DFT results

* AsCZr2 (space group #194): DFT-r2SCAN theoretical density 6.775 g/cm3, mean distance to the closest neighbouring atom 2.470 Å, cell parameter a 3.493 Å, c 12.50 Å, average Zr-site bond length (3 nearest neighbors) 2.378 Å